First-principles data

NaInCl3 in R3
functional: Boltzmann equation in r2SCAN
r2SCAN Boltzmann-equation mean phonon linewidth relative to frequency at 300 K: 13.51 %